N<sub>O</sub> (site 8 of 8) in Hf<sub>3</sub>ZrO<sub>8</sub> (P1) (on 1 of 16 sublattice sites) was studied in DFT-LDA (remark: doubtful: it includes the strain energy of another functional's geometry), where its substitution energy equals 5.57 eV.
Within PBE+D3(BJ), Ge<sub>Al</sub> in Al<sub>2</sub>AsP (P-4m2) (on 1 of 16 sublattice sites) (remark: doubtful: it includes the strain energy of another functional's geometry) is found to have a substitution energy of 1.85 eV.
Within PET-OMat-S (machine-learned potential), N substituting for C in HfNbC2 (P3m1) (1 in 18) is found to have a substitution energy of -1.66 eV.
Si substituting for Ga (site 3 of 4) in Ga6P5As (R3) (1 in 12) was studied in SevenNet-0+D3(BJ) (machine-learned potential), where its substitution energy equals 0.41 eV.
Within PW91, Sn<sub>Si</sub> in FeSi-type cobalt monosilicide (on 1 of 16 sublattice sites) (remark: doubtful: it includes the strain energy of another functional's geometry) is found to have a substitution energy of 2.32 eV.
Cd substituting for Sb (site 4 of 4) in BaCaSb4 (Pm) (1 in 16) was studied in GGA-PBE, where its substitution energy equals 0.16 eV.
Within PBE+D3, Sn<sub>Ga</sub> (site 3 of 4) in Ga<sub>4</sub>PAs<sub>3</sub> (P3m1) (on 1 of 16 sublattice sites) (remark: doubtful: it includes the strain energy of another functional's geometry) is found to have a substitution energy of 1.22 eV.
Within GGA-PBE, P<sub>Pb</sub> in MoPb<sub>2</sub> (P3<sub>2</sub>12) (on 1 of 18 sublattice sites) (remark: doubtful: it includes the strain energy of another functional's geometry) is found to have a substitution energy of -1.18 eV.